Calculated properties

According to r2SCAN, NaBa<sub>2</sub>Nb<sub>3</sub>O<sub>10</sub> (No. 38) has a formation energy of -3.01 eV per atom.
According to PBE, unrelaxed, BaAuRuO<sub>5</sub> (No. 63) has a mean altermagnetic splitting in PBE of 0.010 eV, a largest altermagnetic splitting in PBE of 0.05 eV and a largest site moment in PBE of 1.11 μB.
At the r2SCAN level, ordered Ba<sub>0.25</sub>Sr<sub>0.75</sub>O<sub>2</sub> (No. 65) shows a formation energy of -2.07 eV per atom.
At the r2SCAN level, HfNiIr (Pnma) shows a formation energy of -0.66 eV per atom.
According to spin-polarised G₀W₀@HSE06, CdCrF<sub>4</sub> (No. 14) (start: HSE06) has a margin from the conduction edge up to the lowest empty d level by G0W0 from HSE06 of 2.22 eV.
At the r2SCAN+U level, SrLaFeSnO<sub>6</sub> (No. 7) shows a net magnetic moment of 0.00 μB per atom.
At the r2SCAN+rVV10 level, α-SnTe shows a formation energy of -0.28 eV per atom. Experiment gives SnTe (Fm-3m) a formation enthalpy of -60.7 kJ/mol (298 K).
According to r2SCAN, WO<sub>3</sub> (No. 62) has a density of 7.44 g/cm³, an energy above competing phases of 80 meV/atom and a cohesive energy of 6.36 eV/atom. As measured, WO3 (P21/c) has a density of 7.16 g/cm³ (crystalline, approximate) and a cohesive energy of 2439.8 kJ/mol, or 6.3217 eV per atom (enthalpy of atomisation at 298.15 K).
According to HSE06, K<sub>2</sub>Ni<sub>3</sub>S<sub>4</sub> (No. 69) has a computed least direct gap of 2.43 eV.
At the r2SCAN+U level, BaMnO<sub>2</sub> (No. 11) shows a volume of 17.5 Å³ per atom.
According to a learned potential, on a structure that the potential relaxed and DFT didn't, Li11BiO4 (P1) has a volume by a learned potential, on a structure that it relaxed and DFT didn't of 11.88 Å³ per atom, a formation energy by a learned potential, on a structure that it relaxed and DFT didn't of -1.631 eV per atom and an energy above rivals by a learned potential, on a structure that it relaxed and DFT didn't of 94 meV per atom.
According to HSE06, Sr<sub>2</sub>ZnTeO<sub>6</sub> (No. 12) has a net magnetic moment of 0.00 μB per atom.
According to r2SCAN+rVV10, AlHSe (No. 14) has a density of 3.47 g/cm³ and a cohesive energy of 3.48 eV/atom.
According to r2SCAN, LaZrSiH (No. 129) has a formation energy of -0.73 eV per atom.
According to r2SCAN, KBaRe2O6 (Fm-3m) has a bulk modulus of 207 GPa.
At the PBE level, CsFeF<sub>3</sub> (No. 194) shows a net magnetic moment of 0.80 μB per atom. Experimentally, CsFeF3 (6H, P63/mmc) has a saturation moment per atom of 0.262 μB.